AM05 predicts that antiperovskite Ca3PbO (Pm-3m) (+1% uniaxial strain along [110]) has an energy relative to the unstrained structure of 0.777 meV/atom and an applied uniaxial stress (σ > 0 for tension) of 1.112 GPa. PET-MAD-S 1.6 (machine-learned potential) gives Ta3Nb2Ru5 (#123) (biaxially strained by -3% in the (110) plane, cell otherwise fixed) (remark: doubtful: it relaxed to a cell whose proportions differ from the given one's by over 8%) an energy relative to the unstrained structure of 41.89 meV/atom and a mean in-plane stress (negative in compression) of -15.59 GPa. r²SCAN predicts that LaAlSi (I41md) (+2% biaxial strain in the (001) plane) has an energy relative to the unstrained structure of 8.504 meV/atom and a mean in-plane stress (negative in compression) of 2.979 GPa. PET-MAD-S 1.6 (machine-learned potential) predicts that CdZn2O3 (#44) (under biaxial strain of +2% in the (001) plane) has an energy relative to the unstrained structure of 1.924 meV/atom and a mean in-plane stress (negative in compression) of 1.120 GPa. GFN1-xTB (tight binding) predicts that PtNi3Si4 (#36) (-1.6% [010] uniaxial strain) (remark: doubtful: it relaxed to a cell whose proportions differ from the given one's by over 8%) has an energy relative to the unstrained structure of 0.493 meV/atom and an applied uniaxial stress (σ > 0 for tension) of -1.031 GPa. GGA-PBEsol predicts that In3GaAl2Sb6 (#156) (under biaxial strain of -1.5% in the (11-20) plane) has an energy relative to the unstrained structure of 4.464 meV/atom and a mean in-plane stress (negative in compression) of -1.400 GPa. PET-OMAD-S (machine-learned potential) gives ScInAlN3 (P3m1) (-4.5% uniaxial strain along [1-100], other dimensions held) an energy relative to the unstrained structure of 29.60 meV/atom and an applied uniaxial stress (σ > 0 for tension) of -20.92 GPa. SevenNet-l3i5+D3(BJ) (machine-learned potential) predicts that Sc3InN4 (#12) (under biaxial strain of +0.8% in the (100) plane) has an energy relative to the unstrained structure of 1.854 meV/atom and a mean in-plane stress (negative in compression) of 3.149 GPa. PET-OMat-S+D3(BJ) (machine-learned potential) predicts that Si2GeO6 (#21) (-0.8% [100] uniaxial strain) has an energy relative to the unstrained structure of 0.314 meV/atom and an applied uniaxial stress (σ > 0 for tension) of -0.888 GPa. MACE-MPA-0 (machine-learned potential) gives Ni2Cu3 (#12) (-3% [100] uniaxial strain) an energy relative to the unstrained structure of 7.746 meV/atom and an applied uniaxial stress (σ > 0 for tension) of -7.316 GPa. GGA-PBE gives ZrTiO4 (P21/m) (+1.5% biaxial strain in the (100) plane) an energy relative to the unstrained structure of 4.463 meV/atom and a mean in-plane stress (negative in compression) of 4.249 GPa. PET-OMat-S (machine-learned potential) gives Mn2IrCo (C2/m) (+3% biaxial strain in the (001) plane) (remark: not the ground state) an energy relative to the unstrained structure of 11.52 meV/atom and a mean in-plane stress (negative in compression) of 6.148 GPa. r²SCAN predicts that Al5P3As2 (#119) (biaxially strained by -2.25% in the (110) plane, cell otherwise fixed) has an energy relative to the unstrained structure of 13.56 meV/atom and a mean in-plane stress (negative in compression) of -4.712 GPa. rigid-ion Morse (force field) predicts that rutile-type ZrO2 (under biaxial strain of +0.5% in the (001) plane) has an energy relative to the unstrained structure of 0.882 meV/atom and a mean in-plane stress (negative in compression) of 2.198 GPa. MACE-MPA-0 (machine-learned potential) gives CdSnO3 (#8) (under biaxial strain of -1% in the (100) plane) an energy relative to the unstrained structure of 2.580 meV/atom and a mean in-plane stress (negative in compression) of -3.202 GPa. MACE-MPA-0 (machine-learned potential) gives RbCuAlN2 (P-4m2) (+1% biaxial strain in the (001) plane) an energy relative to the unstrained structure of 1.116 meV/atom and a mean in-plane stress (negative in compression) of 1.036 GPa. SevenNet-0 (machine-learned potential) predicts that double perovskite Sr2CuWO6 (+3% [100] uniaxial strain) has an energy relative to the unstrained structure of 4.542 meV/atom and an applied uniaxial stress (σ > 0 for tension) of 3.593 GPa. PBE+D3(BJ) gives Hf3Zr2Se10 (#164) (under biaxial strain of -0.5% in the (0001) plane) an energy relative to the unstrained structure of 0.514 meV/atom and a mean in-plane stress (negative in compression) of -0.693 GPa. LDA gives a sheet of C (+3% biaxial strain in its plane) an energy relative to the unstrained structure of 58.52 meV/atom and an average in-plane stress (tensile positive) of 11.25 N/m. LDA predicts that CdHg2Zn3O6 (#8) (under biaxial strain of -1.5% in the (100) plane) has an energy relative to the unstrained structure of 2.138 meV/atom and a mean in-plane stress (negative in compression) of -1.641 GPa. SevenNet-l3i5+D3(BJ) (machine-learned potential) predicts that In7NP3As3 (#44) (under biaxial strain of +1.5% in the (001) plane) has an energy relative to the unstrained structure of 2.947 meV/atom and a mean in-plane stress (negative in compression) of 1.255 GPa. SevenNet-0 (machine-learned potential) predicts that SnSSe (R3m) (+1.6% uniaxial strain along [1-100]) has an energy relative to the unstrained structure of 0.775 meV/atom and an applied uniaxial stress (σ > 0 for tension) of 0.582 GPa. MACE-MPA-0 (machine-learned potential) predicts that CSi7 (#6) (-3% [100] uniaxial strain) has an energy relative to the unstrained structure of 8.159 meV/atom and an applied uniaxial stress (σ > 0 for tension) of -4.901 GPa. PET-MAD-S 1.6+D3(BJ) (machine-learned potential) gives Sb2SSeTe (R3m) (-0.75% biaxial strain in the (0001) plane) an energy relative to the unstrained structure of 0.781 meV/atom and a mean in-plane stress (negative in compression) of -0.583 GPa. GGA-PBEsol gives AlNO4 (#152) (strained +4.5% in shear between [0001] and [1-100]) an energy relative to the unstrained structure of 2.479 meV/atom and a tangential stress of 1.778 GPa. MACE-MPA-0+D3(BJ) (machine-learned potential) gives CaBi2SnO6 (#148) (under biaxial strain of -1.5% in the (0001) plane) an energy relative to the unstrained structure of 4.848 meV/atom and a mean in-plane stress (negative in compression) of -3.493 GPa. CHGNet 0.3.0+D3(BJ) (machine-learned potential) predicts that AgCoO2 (#166) (+1.5% [0001] uniaxial strain, lateral dimensions fixed) has an energy relative to the unstrained structure of 2.512 meV/atom and an applied uniaxial stress (σ > 0 for tension) of 4.093 GPa. r²SCAN predicts that GeSi3 (#63) (+1.5% [001] uniaxial strain) has an energy relative to the unstrained structure of 2.319 meV/atom and an applied uniaxial stress (σ > 0 for tension) of 2.438 GPa. GFN1-xTB (tight binding) gives Ge3Si (#156) (strained +3.6% in shear between [1-100] and [0001]) an energy relative to the unstrained structure of 2.690 meV/atom and a tangential stress of 1.005 GPa. PET-OMat-S (machine-learned potential) predicts that CdHgSSe (#25) (under biaxial strain of +3.6% in the (001) plane) has an energy relative to the unstrained structure of 8.705 meV/atom and a mean in-plane stress (negative in compression) of 1.359 GPa. CHGNet 0.3.0 (machine-learned potential) gives Sc3NSe3 (#189) (+3% [11-20] uniaxial strain) an energy relative to the unstrained structure of 3.412 meV/atom and an applied uniaxial stress (σ > 0 for tension) of 1.968 GPa. GGA-PBE gives FeTeS (#31) (strained +4.5% in shear between [001] and [100]) an energy relative to the unstrained structure of 7.316 meV/atom and a tangential stress of 2.938 GPa.